Computed values

When DyNiGe (Pnma) is calculated with DFT-r2SCAN, the resistivity at 300 K (a) is 57 μΩ cm, the resistivity at 300 K (b) is 31 μΩ cm and the resistivity at 300 K (c) is 50 μΩ cm.
We ran r2SCAN+rVV10 on In2(N2H6)F8·2H2O (P-1, no. 2) and found that its rms displacement at 298 K (F, a) is 0.162 Å, its rms displacement at 298 K (F, b) is 0.147 Å and its rms displacement at 298 K (F, c) is 0.130 Å.